Computed values

transition-state theory on optB88-vdW//r2SCAN+rVV10 (no better than guessing on published processes) gives the initial uptake of MoCl5 after the inhibitor iodoethane (100 Pa; a layer with a one-molecule gap in each cell wherever it stays) on bare W(110) versus amorphous Si3N4 with 4.3 NH2 and 4.3 NH per nm² (precursor at 10 Pa) (remark: r2SCAN+rVV10 missed its lab check on sticking probabilities; first steps on ideal surfaces, not a film's selectivity; one patch of a glass that a learned potential made; the slab has a lower form; this approach missed its lab check on selectivity; uptake on Si3N4 may be too high; uptake on W(110) may be too high) a log10[uptake rate on W(110) / uptake rate on Si$_3$N$_4$] at 250 °C of 0.0, a log10[uptake rate on W(110) / uptake rate on Si$_3$N$_4$] at 400 °C of 0.0 and a log10[uptake rate on W(110) / uptake rate on Si$_3$N$_4$] at 550 °C of 0.4.